Calculated properties

We ran HSE06 with spin–orbit coupling on hole carriers in rhombohedral In4CdP4S [R3m] and found that its Seebeck coefficient at 600 K and a carrier concentration of 1e+18 cm⁻³ is 561 μV/K, its Seebeck coefficient at 600 K and a carrier concentration of 1e+19 cm⁻³ is 365 μV/K, its Seebeck coefficient at 600 K and a carrier concentration of 1e+20 cm⁻³ is 184 μV/K and its Seebeck coefficient at 600 K and a carrier concentration of 1e+21 cm⁻³ is 64 μV/K.
When monoclinic SrMn3P4O14 [P2_1/c] (at 600 K) is calculated with r2SCAN+U, the lattice heat conductivity is 1.5 W/(m K), the κ_L (isotopically pure) is 1.5 W/(m K), the lattice thermal conductivity of a polycrystal with 100 nm grains is 1.4 W/(m K), the lattice component of thermal diffusivity is 0.52 mm²/s, the constant-volume heat capacity is 2.93 MJ/(m³ K) and the heat-capacity-weighted anharmonic linewidth (% of frequency) is 4.8.